First-principles data

Crystal & Space group & Theory & Remark & ω_max(Γ) [cm-1] \\
\hline
La8AuZn2 & C2/m & PET-OMAD-S (machine-learned potential) & without LO-TO splitting & 144 \\